Computed values

Calculations on NbBaF₆ (R3̄m) with r²SCAN (remark: the magnetic order is undecided) yield a net moment of 0.12 μB/atom.
With r²SCAN+rVV10, we obtain for CsCdScTe3 (Cmcm) a net moment of 0.00 μB/atom.
Calculations on SnIrNb (P6̄2m) with r²SCAN yield a net moment of 0.00 μB/atom.
With r²SCAN, we obtain for Ni₂AcTbSi₄ (Amm2) (remark: 4f moments left out) a net moment of 0.00 μB/atom.